Formula	Case	Theory	Remark	Result
Al(CH3)3 adsorbed on Al/Ni-terminated NiAl(110) precovered with 3.7 (Cp) per nm²	1.64 nm² cell	RPBE//rev-vdW-DF2	the same calculation in rev-vdW-DF2 missed its lab check on clean surfaces; it may split as it lands	adsorption energy (negative if bound) 0.13 eV
SiMe3(NMe2) adsorbed on Si(100)-(2×1), with one F on each dimer atom	molecularly adsorbed at 0.85 per nm²	ωB97M-V//r2SCAN+rVV10	not checked against measurements	adsorption energy (negative if bound) -0.73 eV
P(OEt)3 adsorbed on hydroxylated α-Al2O3(0001), with 15.3 bridging OH per nm²	molecularly adsorbed at 0.73 per nm²	rev-vdW-DF2//r2SCAN+rVV10	not checked against measurements	adsorption energy (negative if bound) -0.92 eV
NH3 adsorbed on α-quartz SiO2(10-10) with 7.6 vicinal silanols per nm²	molecularly adsorbed at 0.76 per nm²	r2SCAN+rVV10	this method missed its lab check	adsorption energy (negative if bound) -0.75 eV
O₂ adsorbed on the bare a-InGaZnO₄ surface (a = amorphous)	molecularly adsorbed at 0.86 per nm²	HSE06-D3//r2SCAN+rVV10	not checked against measurements; one small patch, and a learned potential made the glass	adsorption energy (negative if bound) -0.17 eV
cyclo[CH2CH2CH2CH2CH2] adsorbed on Si-terminated NbSi2(10-12)	-	r2SCAN+rVV10//rev-vdW-DF2	the same calculation in rev-vdW-DF2 missed its lab check	adsorption energy (negative if bound) -0.44 eV; formation energy (against CH4(g) and H2(g)) 3.49 eV
H₂S on the clean SrO-terminated tetragonal SrTiO₃(001) surface	molecularly adsorbed at 0.83 per nm²	RPBE-D3//r2SCAN+rVV10	not checked against measurements; the real surface's reconstruction is left out; at best metastable, as a reacted form is lower in r2SCAN+rVV10	adsorption energy (negative if bound) -0.32 eV
SiMe2(NMe2)2 adsorbed on bare CoSi2(111), ending in a Si-Co-Si trilayer	coverage 0.91 per nm², intact	r2SCAN+rVV10	not checked against measurements	adsorption energy (negative if bound) -1.29 eV
CH₃F/fluorinated m-HfO₂(1̄11) (18.3 F nm⁻²)	molecularly adsorbed at 0.76 per nm²	rev-vdW-DF2//r2SCAN+rVV10	not checked against measurements; the surface is metastable, as it has a lower form; a bond of the surface opens	adsorption energy (negative if bound) -0.53 eV
AlMe3 adsorbed on bare rutile TiO2(110)	molecularly adsorbed at 0.87 per nm²	RPA@PBEsol//r2SCAN+rVV10	not checked against measurements; partly dissociated, with a bond stretched by over 18%; depends on the slab's thickness; counts from the monomer, though the vapour can be largely dimers; at best metastable, as a reacted form is lower in r2SCAN+rVV10	adsorption energy (negative if bound) -1.33 eV
RuO₄ adsorbate on OH/NH-terminated β-Si₃N₄(0001) (6.0 OH nm⁻², 6.0 NH nm⁻²)	molecularly adsorbed at 0.67 per nm²	r2SCAN+rVV10	not checked against measurements; the surface is metastable, as it has a lower form	adsorption energy (negative if bound) -0.49 eV
SiCl2 adsorbed on a free monolayer of MoS2	coverage 0.72 per nm², intact	rev-vdW-DF2//r2SCAN+rVV10	not checked against measurements	adsorption energy (negative if bound) -0.49 eV
H₂ adspecies on the Al termination of CuAl₂(001) (theta phase)	-	r2SCAN+rVV10//rev-vdW-DF2	the same calculation in rev-vdW-DF2 missed its lab check	adsorption energy (negative if bound) -0.05 eV
hexafluoroacetylacetone (enol) adsorbed on TiN(111), with a full layer of O in the places of the next N	molecularly adsorbed at 1.08 per nm²	rev-vdW-DF2	not checked against measurements; an idealized termination; a bond of the surface opens	adsorption energy (negative if bound) -0.62 eV
adsorbed IrF₆ on Ir(111) with preadsorbed Zn at 15.5 atoms/nm²	cell cross-section 1.03 nm^2	optB88-vdW//rev-vdW-DF2	the same calculation in rev-vdW-DF2 missed its lab check on clean surfaces	adsorption energy (negative if bound) -3.86 eV
RhCp(CO)2 adsorbed on Rh(111) precovered with 12.7 H per nm²	1.57 nm² cell	r2SCAN+rVV10//rev-vdW-DF2	the same calculation in rev-vdW-DF2 missed its lab check on clean surfaces; the slab's lower magnetic state isn't used	adsorption energy (negative if bound) -3.04 eV
Si2Cl6 adsorbed on Ni-terminated δ-Ni2Si(100) (axes b < a < c)	-	rev-vdW-DF2	this method missed its lab check	adsorption energy (negative if bound) -1.10 eV; formation energy (against HCl(g), SiH4(g) and H2(g)) -5.85 eV
NH3 adsorbed on Ru(0001) precovered with 2.9 tmm per nm²	1.02 nm² cell, tmm: trimethylenemethane	RPBE//rev-vdW-DF2	the same calculation in rev-vdW-DF2 missed its lab check on clean surfaces	adsorption energy (negative if bound) 0.65 eV; change in adsorption energy from the clean surface (positive if weaker) 1.29 eV
H₂O₂ on the bare copper (111) surface	molecularly adsorbed at 1.14 per nm²	vdW-DF2	the same calculation in r2SCAN+rVV10 missed its lab check; at best metastable, as a reacted form is lower in r2SCAN+rVV10	adsorption energy (negative if bound) -0.29 eV
NbCl₅ adsorbate on dimerized Si₀.₅Ge₀.₅(100), 2×1 reconstruction, every dimer atom carrying exactly one H	molecularly adsorbed at 0.82 per nm²	r2SCAN+rVV10	not checked against measurements; one random arrangement of the alloy	adsorption energy (negative if bound) -0.78 eV
EtOH adsorbed on hydroxylated bixbyite Y2O3(111), with 3.1 bridging OH per nm²	coverage 0.52 per nm², intact	HSE06-D3//r2SCAN+rVV10	not checked against measurements; at best metastable, as a reacted form is lower in r2SCAN+rVV10; a bond of the surface opens	adsorption energy (negative if bound) -1.28 eV
SiH3Cl adsorbed on Si-terminated Mo3Si(110)	-	rev-vdW-DF2	this method missed its lab check	adsorption energy (negative if bound) -1.57 eV; formation energy (against SiH4(g), HCl(g) and H2(g)) -2.33 eV
acetone adsorbed on bare Co(0001)	molecularly adsorbed at 1.19 per nm²	vdW-DF2	the same calculation in r2SCAN+rVV10 missed its lab check	adsorption energy (negative if bound) -0.27 eV
MoO₂Cl₂ adsorption on Ge(100)-2×1 with a single H on each atom of every dimer	molecularly adsorbed at 0.78 per nm²	r2SCAN+rVV10	not checked against measurements; at best metastable, as a reacted form is lower in r2SCAN+rVV10	adsorption energy (negative if bound) -0.48 eV
SiCl3OCH3 adsorbed on Si-terminated TaSi2(10-12)	-	optB88-vdW//rev-vdW-DF2	the same calculation in rev-vdW-DF2 missed its lab check	adsorption energy (negative if bound) -0.64 eV; formation energy (against CH4(g), H2O(g), SiH4(g), HCl(g) and H2(g)) -2.99 eV
Ru(EtCp)2 adsorbed on hydroxylated wurtzite ZnO(10-10), with 3.0 terminal OH, 3.0 bridging OH and 3.0 H2O per nm²	molecularly adsorbed at 0.75 per nm²	rev-vdW-DF2//r2SCAN+rVV10	not checked against measurements	adsorption energy (negative if bound) -0.75 eV
Al(CH3CH(CH3)O)(C2H5)2 adsorbed on Al-terminated γ-TiAl(110)	-	optB88-vdW//rev-vdW-DF2	the same calculation in rev-vdW-DF2 missed its lab check; some starts fell apart, so it may be short-lived	adsorption energy (negative if bound) -2.10 eV; formation energy (against Al(s), CH4(g), H2O(g) and H2(g)) 1.83 eV
SiCl₃F adspecies on the Si termination of Mo₅Si₃(110)	-	RPBE//rev-vdW-DF2	the same calculation in rev-vdW-DF2 missed its lab check	adsorption energy (negative if bound) 0.21 eV; formation energy (against HF(g), SiH4(g), HCl(g) and H2(g)) -3.00 eV
CH3F adsorbed on Si-terminated tetragonal WSi2(112)	-	rev-vdW-DF2	this method missed its lab check	adsorption energy (negative if bound) -0.22 eV; formation energy (against CH4(g), HF(g) and H2(g)) 0.90 eV